LaAlO₃ glass, point defect Se_Al by HSE (remark: this method missed its lab check; a learned potential made the glass; only 3 of 6 sites gave a value) -> site-to-site standard deviation of the vertical transition level (+3 → +2) relative to the valence band maximum 0.10 eV
SiO₂ glass, point defect Ag_Si by HSE (remark: this method missed its lab check; a learned potential made the glass; HSE06 spreads holes too much in silica) -> site-to-site standard deviation of the vertical transition level (0 → -1) relative to the valence band maximum 0.56 eV
Si₃N₄ glass, point defect Cu_Si by HSE (remark: this method missed its lab check in oxides; a learned potential made the glass) -> site-to-site standard deviation of the vertical transition level (-2 → -1) relative to the valence band maximum 0.09 eV
TiO₂ glass, point defect Ni_Ti by HSE (remark: this method missed its lab check; a learned potential made the glass) -> site-to-site standard deviation of the vertical transition level (-1 → -2) relative to the valence band maximum 0.36 eV, site-to-site standard deviation of the vertical transition level (-2 → -1) relative to the valence band maximum 0.19 eV